{"compound": "ScAl4N5", "space_group": "I-4m2", "method": "PET-MAD-S 1.6+D3(BJ) (machine-learned potential)", "Voigt–Reuss–Hill shear modulus [GPa]": 92.87, "aggregate Young's modulus Y (VRH) [GPa]": 239.2, "second-order elastic constant C11 [GPa]": 375.5, "second-order elastic constant C12 [GPa]": 41.05, "second-order elastic constant C13 [GPa]": 145.9, "second-order elastic constant C33 [GPa]": 271.6}
{"compound": "BiCu2In", "space_group": "Pmmn", "method": "SevenNet-0 (machine-learned potential)", "Voigt–Reuss–Hill shear modulus [GPa]": 14.89, "aggregate Young's modulus Y (VRH) [GPa]": 41.72, "νH": 0.401, "polycrystalline P-wave velocity [km/s]": 3.152, "transverse sound velocity vt of the polycrystalline aggregate [km/s]": 1.282, "θD from elastic constants [K]": 157.5}
{"compound": "MgGeN2", "space_group": "I-42d", "method": "PET-OMat-S (machine-learned potential)", "Voigt–Reuss–Hill shear modulus [GPa]": 80.59, "aggregate Young's modulus Y (VRH) [GPa]": 203.7, "second-order elastic constant C11 [GPa]": 233.2, "second-order elastic constant C12 [GPa]": 86.03, "second-order elastic constant C13 [GPa]": 121.8, "second-order elastic constant C33 [GPa]": 170.3}
{"compound": "AgSrO2", "space_group": "P4/mmm", "method": "MACE-MPA-0 (machine-learned potential)", "Voigt–Reuss–Hill shear modulus [GPa]": 40.77, "aggregate Young's modulus Y (VRH) [GPa]": 104.9, "second-order elastic constant C11 [GPa]": 214.2, "second-order elastic constant C12 [GPa]": 78.99, "second-order elastic constant C13 [GPa]": 20.58, "second-order elastic constant C33 [GPa]": 120.7}
{"compound": "IrSrNaH6", "space_group": "P3m1", "method": "PET-MAD-S 1.6 (machine-learned potential)", "Voigt–Reuss–Hill shear modulus [GPa]": 15.61, "aggregate Young's modulus Y (VRH) [GPa]": 39.78, "second-order elastic constant C11 [GPa]": 87.24, "second-order elastic constant C12 [GPa]": 20.00, "second-order elastic constant C13 [GPa]": 8.12, "second-order elastic constant C33 [GPa]": 40.01}
{"compound": "Cs2H2S", "space_group": "I4/mmm", "method": "PET-OMAD-S (machine-learned potential)", "Voigt–Reuss–Hill shear modulus [GPa]": 14.31, "aggregate Young's modulus Y (VRH) [GPa]": 33.88, "second-order elastic constant C11 [GPa]": 42.68, "second-order elastic constant C12 [GPa]": 22.89, "second-order elastic constant C13 [GPa]": -3.65, "second-order elastic constant C33 [GPa]": 47.06}
{"compound": "AuCuGa2Te4", "space_group": "I-42m", "method": "WC", "Voigt–Reuss–Hill shear modulus [GPa]": 20.94, "aggregate Young's modulus Y (VRH) [GPa]": 55.85, "second-order elastic constant C11 [GPa]": 74.17, "second-order elastic constant C12 [GPa]": 45.87, "second-order elastic constant C13 [GPa]": 47.49, "second-order elastic constant C33 [GPa]": 72.88}
{"compound": "Sn4CdS5", "space_group": "I4", "method": "SevenNet-l3i5 (machine-learned potential)", "Voigt–Reuss–Hill shear modulus [GPa]": 13.71, "aggregate Young's modulus Y (VRH) [GPa]": 36.57, "second-order elastic constant C11 [GPa]": 85.31, "second-order elastic constant C12 [GPa]": 24.42, "second-order elastic constant C13 [GPa]": 12.06, "second-order elastic constant C33 [GPa]": 66.56}
{"compound": "Sb4SSe3Te2", "space_group": "R3m", "method": "MACE-MPA-0+D3(BJ) (machine-learned potential)", "Voigt–Reuss–Hill shear modulus [GPa]": 17.83, "aggregate Young's modulus Y (VRH) [GPa]": 46.59, "second-order elastic constant C11 [GPa]": 70.46, "second-order elastic constant C12 [GPa]": 27.46, "second-order elastic constant C13 [GPa]": 30.07, "second-order elastic constant C33 [GPa]": 49.30}
{"compound": "CdIn2SnO6", "space_group": "R-3", "method": "GGA-PBEsol", "Voigt–Reuss–Hill shear modulus [GPa]": 55.75, "aggregate Young's modulus Y (VRH) [GPa]": 146.8, "second-order elastic constant C11 [GPa]": 245.2, "second-order elastic constant C12 [GPa]": 122.2, "second-order elastic constant C13 [GPa]": 75.22}
{"compound": "Sn2SiN4", "space_group": "P21/m", "method": "PET-MAD-S 1.6 (machine-learned potential)", "Voigt–Reuss–Hill shear modulus [GPa]": 47.28, "aggregate Young's modulus Y (VRH) [GPa]": 128.9, "max. Γ phonon freq. (computed cell) [cm-1]": 954.7, "excess enthalpy over a mechanical mixture of P63/m Si3N4 and P63/m Sn3N4 [meV atom⁻¹]": 90.97, "νH": 0.364, "empirically estimated Vickers hardness [GPa]": 7.139}
{"compound": "Sr2AuP", "space_group": "R-3m", "method": "PET-OMat-S (machine-learned potential)", "Voigt–Reuss–Hill shear modulus [GPa]": 19.43, "aggregate Young's modulus Y (VRH) [GPa]": 47.88, "second-order elastic constant C11 [GPa]": 58.81, "second-order elastic constant C12 [GPa]": 18.63, "second-order elastic constant C13 [GPa]": 19.11, "second-order elastic constant C33 [GPa]": 40.60}
{"compound": "Li2RbF3", "space_group": "Immm", "method": "SevenNet-l3i5 (machine-learned potential)", "Voigt–Reuss–Hill shear modulus [GPa]": 16.02, "aggregate Young's modulus Y (VRH) [GPa]": 42.62, "νH": 0.330}
{"compound": "InGaSSe", "space_group": "P63mc", "method": "MACE-MPA-0+D3(BJ) (machine-learned potential)", "Voigt–Reuss–Hill shear modulus [GPa]": 16.48, "aggregate Young's modulus Y (VRH) [GPa]": 41.48, "second-order elastic constant C11 [GPa]": 72.93, "second-order elastic constant C12 [GPa]": 28.34, "second-order elastic constant C13 [GPa]": 9.06, "second-order elastic constant C33 [GPa]": 39.11}
{"compound": "ordered CdS0.2Se0.8", "space_group": "I-4m2", "method": "Stillinger-Weber (force field)", "Voigt–Reuss–Hill shear modulus [GPa]": 33.00, "aggregate Young's modulus Y (VRH) [GPa]": 82.48, "second-order elastic constant C11 [GPa]": 101.5, "second-order elastic constant C12 [GPa]": 26.37, "second-order elastic constant C13 [GPa]": 36.93, "second-order elastic constant C33 [GPa]": 91.12}
{"compound": "Ti2NiAu", "space_group": "P4mm", "method": "MACE-MPA-0 (machine-learned potential)", "Voigt–Reuss–Hill shear modulus [GPa]": 62.27, "aggregate Young's modulus Y (VRH) [GPa]": 163.6, "second-order elastic constant C11 [GPa]": 200.1, "second-order elastic constant C12 [GPa]": 126.6, "second-order elastic constant C13 [GPa]": 119.0, "second-order elastic constant C33 [GPa]": 188.0}